1. rutile O2Ti (P42/mnm), Tc-on-Ti substitution, spin-polarized, total moment 2 μB at charge state +1 and 3 μB at charge state 0: HISS (remark: depends on the cell's size; this method missed its lab check) transition level above valence band (+1/0) 1.62 eV, transition level below conduction band (+1/0) 2.54 eV
2. cubic La2O3 (Ia-3), Ru at an interstitial site: HSE06 (remark: a lower state may be missing; less sure for a partly filled d or f shell; r2SCAN misplaces the host's 4f levels; the host's gap may be too narrow; this method missed its lab check) transition level above valence band (+1/0) 3.74 eV, transition level below conduction band (+1/0) 1.20 eV
3. ZrSiO4 (I41/amd), Y on Zr's site next to Y on Zr's site, in its lowest form at each charge: DD-r²SCAN (remark: the spin is unsure; not checked against measurements) transition level above valence band (0/-1) 1.20 eV, pressure coefficient of the transition level's height above the valence band (0/-1) -3 meV/GPa, pressure coefficient of the transition level's depth below the conduction band (0/-1) 30 meV/GPa
4. m-O2Zr, complex formed by a Cl-on-O substitution and a Sr-on-Zr substitution, ground-state configuration in each charge state: DD-r²SCAN (remark: not checked against measurements) transition level above valence band (-1/-2) 5.52 eV, pressure coefficient of the transition level's height above the valence band (-1/-2) 24 meV/GPa, pressure coefficient of the transition level's depth below the conduction band (-1/-2) -22 meV/GPa
5. GaInO4Zn (P2/m), complex formed by a Sn-on-In substitution and a W-on-In substitution, ordered cations, on the In site with 6 O neighbours (mean 2.19 Å) and the In site with 6 O neighbours (mean 2.19 Å), spin 1 μB at q = +3 and 2 μB at q = +2, metastable configuration at q = +3: HSE06 (remark: the pair isn't bound at some charges) transition level above valence band (+3/+2) 2.22 eV, transition level below conduction band (+3/+2) 0.80 eV
6. Cr adatom on freestanding monolayer 1T-SnS2: rev-vdW-DF2 (remark: the adatom has sunk in, nearly as a split interstitial; such values missed their lab check) transition level above valence band (+1/0) 0.82 eV, transition level below conduction band (+1/0) 0.67 eV, transition level relative to the vacuum level (+1/0) -6.13 eV
7. theta-Al2O3 (C2/m), complex formed by a Hf-on-Al substitution and a Hf-on-Al substitution, ground-state configuration in each charge state: DD-r²SCAN (remark: not checked against measurements) transition level above valence band (+1/0) 6.51 eV, pressure coefficient of the transition level's height above the valence band (+1/0) -8 meV/GPa, pressure coefficient of the transition level's depth below the conduction band (+1/0) 53 meV/GPa
8. zinc-blende GaP (F-43m), Ir-on-Ga substitution, ground-state configuration in each charge state: DD-r²SCAN (remark: the spin is unsure; not checked against measurements) transition level above valence band (0/-1) 1.09 eV, pressure coefficient of the transition level's height above the valence band (0/-1) 13 meV/GPa, pressure coefficient of the transition level's depth below the conduction band (0/-1) -31 meV/GPa
9. wurtzite AlN (P63mc), complex formed by a Hf-on-Al substitution and a Zr-on-Al substitution, ground-state configuration in each charge state: HSE06 (remark: its two charges lie on unlike sites or axes; not checked against measurements) transition level above valence band (+1/0) 4.17 eV, pressure coefficient of the transition level's height above the valence band (+1/0) -1 meV/GPa, pressure coefficient of the transition level's depth below the conduction band (+1/0) 45 meV/GPa
10. B-Nb2O5 (C2/c), interstitial Cr: HSE06 (remark: a lower state may be missing; less sure for a partly filled d or f shell; a charge may not be stable; the host's gap is unsure; this method missed its lab check) transition level above valence band (+3/+2) 3.72 eV, transition level below conduction band (+3/+2) 0.36 eV, transition level above valence band (+2/+1) 3.79 eV, transition level below conduction band (+2/+1) 0.29 eV
11. single F-for-Se substitution in a freestanding 2H-WSe2 monolayer strained in plane to ε_xx = ε_yy = +2%: HSE06 (remark: the carrier is lower when delocalised; such values missed their lab check) transition level above valence band (0/-1) 2.02 eV, transition level below conduction band (0/-1) -0.23 eV, transition level relative to the vacuum level (0/-1) -3.54 eV
12. rhombohedral LaAlO3 (R-3c), interstitial Ta: HSE06 (remark: a lower state may be missing; spin-orbit coupling matters here, and is left out; less sure for a partly filled d or f shell; r2SCAN misplaces the host's 4f levels; a charge may not be stable; the host's gap may be too narrow; this method missed its lab check) transition level above valence band (+1/0) 4.81 eV, transition level below conduction band (+1/0) 0.67 eV, transition level above valence band (0/-1) 5.00 eV, transition level below conduction band (0/-1) 0.48 eV
13. Sn adatom on free-standing monolayer InSe: dielectric-dependent range-separated hybrid r²SCAN (remark: such values missed their lab check) transition level above valence band (0/-1) 2.87 eV, transition level below conduction band (0/-1) 0.31 eV, transition level relative to the vacuum level (0/-1) -4.08 eV
14. HfO4Si (I41/amd), B-on-Si substitution, spin-polarized, total moment 2 μB at charge state +1 and 1 μB at charge state 0: HSE06 (remark: the same atoms are lower as another defect) transition level above valence band (+1/0) 0.66 eV, transition level below conduction band (+1/0) 6.58 eV
15. silver interstitial in amorphous Ta2O5, energetically preferred site of each cell, arithmetic mean over cells: r²SCAN+rVV10 on r²SCAN geometries (remark: not checked against measurements; a learned potential made the glass; charge or spin leaves the guest in some cells; a charge between them is left out, as it didn't stay on the guest) transition level above valence band (+1/-1) 3.49 eV
16. CuAu-I ordered In0.5Ga0.5As, As antisite on the Ga site, spin-polarized, total moment 1 μB at charge state +1 and 0 μB at charge state 0: HISS (remark: this method missed its lab check) transition level above valence band (+1/0) 0.75 eV, transition level below conduction band (+1/0) 0.20 eV